Computed values

## N2H4 on Rh(111) with 2.0 preadsorbed CH2CHCH2 per nm², lateral cell area: 1.01 nm²
rev-vdW-DF2 results
remark: this method missed its lab check on clean surfaces
adsorption energy (negative if bound): -1.19 eV
change in adsorption energy from the clean surface (positive if weaker): 0.37 eV

## pyridine adsorbed on amorphous SiO2 with 4.1 F per nm², 0.69 intact molecules per nm²
r2SCAN+rVV10 results
remark: not checked against measurements; one small patch, and a learned potential made the glass; the surface is metastable, as it has a lower form
adsorption energy (negative if bound): -0.68 eV

## Al(N(CH3)2)3 adsorbed on Al/Ir-terminated IrAl(110)
rev-vdW-DF2 results
remark: this method missed its lab check
adsorption energy (negative if bound): -2.97 eV
formation energy (against Al(s), CH4(g), NH3(g) and H2(g)): 2.00 eV

## Al(C2H5)3 adsorbate on the Al termination of RuAl(100) with an existing C2H5 adlayer (4.7 C2H5 nm⁻²), lateral cell area: 1.07 nm²
RPBE//rev-vdW-DF2 results
remark: the same calculation in rev-vdW-DF2 missed its lab check on clean surfaces
adsorption energy (negative if bound): 0.52 eV